{"formula": "a-SiO₂ with a surface OH coverage of 4.1 per nm²", "case": "bis(ethylbenzene)molybdenum adsorbed on a full inhibitor layer of (dimethylamino)trimethylsilane (bound by SiMe3(NMe2) + H* → SiC3H9* + C2H7N; 2.8 per nm²), less one molecule per cell,, 1.45 nm² periodic slab model", "xc": "optB88-vdW//r2SCAN+rVV10", "remark": "not checked against measurements; one patch of a glass that a learned potential made; the slab has a lower form", "ΔE_ads for the molecularly adsorbed state (negative = stable) [eV]": -1.17}
{"formula": "amorphous Si3N4 with 4.3 NH2 and 4.3 NH per nm²", "case": "tetrakis(tert-butoxo)hafnium adsorbed on a full inhibitor layer of acetic acid (bound by AcOH + NH2* → C2H3O2* + NH3; 4.3 per nm²), less one molecule per cell,, 1.16 nm² cell", "xc": "r2SCAN+rVV10", "remark": "not checked against measurements; crowded by its periodic images; one patch of a glass that a learned potential made; the slab has a lower form", "ΔE_ads for the molecularly adsorbed state (negative = stable) [eV]": -1.33}